At the DFT-r2SCAN level, hafnium-site sodium in Hf4ZrN4 (space group No. 87) (1/16 substitution) shows an a-axis lattice constant of 7.211 angstrom, a c-axis lattice parameter of 4.502 angstrom, a mean distance between the dopant and its 5 nearest neighbours of 2.333 angstrom and a relative change in volume per atom of 0.190 %. At the r2SCAN+rVV10 level, cobalt-site nickel in SrCo2Ga3 (space group No. 63) (1/8 substitution) shows a DOS within ~0.4 eV of EF of 0.648 states/eV per atom. At the DFT-PBEsol level, Nb2FePd (space group P4/mmm) shows a DOS within ~0.2 eV of EF of 0.816 states/eV per atom and a Fermi-surface average of vF of 3.708 10⁵ m/s. According to DFT-r2SCAN, LaLu2NiAl3Ge2 (space group No. 38) has a mean atomic volume of 19.5 Å^3/atom.